Simulation summary

Compound  Symmetry  Method  Average volume per atom [A^3/atom]
Ag₇Te₂S₂  C2/m, no. 12  r2SCAN meta-GGA  23.1
SrCaCuO3  Imm2  r2SCAN meta-GGA  13.5
WRu₆Al₅  Cmmm, no. 65  r2SCAN meta-GGA  13.5
Y3PtCu3  Imm2  r2SCAN meta-GGA  20.8
NbMoC  Fdd2, no. 43  r2SCAN meta-GGA  13.1
Ca₂MgIr₂Sn₃  Cm, no. 8  r2SCAN meta-GGA  22.2
CsTl2SbO4  Pmn21  r2SCAN+rVV10  23.5
Sc₂Pd₆Al  R-3m, no. 166  r2SCAN meta-GGA  16.7